Computed values

compound	symmetry	system	measured	theory	calculated Eg [eV]
SrPd2Sb2	P4/nmm	(100) surface, 6.9 Å film	bulk SrPd2Sb2 (CaBe2Ge2 type, P4/nmm): band gap 0 eV (a metal, no gap)	HSEsol	0.00